Simulation summary

Crystal	Symmetry	System	Functional	Result
VScTe2O8	P21/c	point defect Sb_Te, 4e site (0.21, 0.66, 0.07)	DD-RSH-CAM	transition level above valence band (+1/-1) 1.99 eV; transition level below conduction band (+1/-1) 3.12 eV
AuAgBa4	P4/mmm	-	DFT (r2SCAN)	field gradient Vzz (Au) 8.15 ×10²¹ V/m²; field gradient's asymmetry (Au) 0.00; quadrupole coupling size (Au) 108 MHz; highest NQR line (Au) 53.9 MHz
Ga2AuCuO4	P-6m2	point defect Mg_Ga, at the chemical potential limit most favorable to the defect	r2SCAN with HSE06 band edges	formation energy with Fermi level at valence band top (charge 0) 0.51 eV; formation energy with Fermi level at valence band top (charge -1) 0.57 eV
Mg5PdAu2Sn2	P4/mbm	197Au Mössbauer spectrum	DFT (r2SCAN)	quadrupole splitting (Au) 1.22 mm/s; field gradient Vzz (Au) 11.4 ×10²¹ V/m²; field gradient's asymmetry (Au) 0.25